First-principles data

Mo(110), with half a layer of O in threefold hollows (2×1), surface Mo atom (bonded to O and 10 Mo, and to Cl of the adsorbate; 1.1 Å below the adsorbate-free surface's top heavy atom; one of 4 alike) beside reacted MoOCl4 (split into Cl3MoO (on Mo and O) and Cl (on Mo)), coverage 0.89 per nm²
functional: RPBE ΔSCF on r2SCAN+rVV10 geometries
remark: its lab check passed, but had no case like this; other products may be lower
Mo 3d5/2 binding energy (referenced to the Fermi level, calibrated to one measured line): 228.01 eV
Mo 3d5/2 relative binding energy (substrate line set to zero): 0.11 eV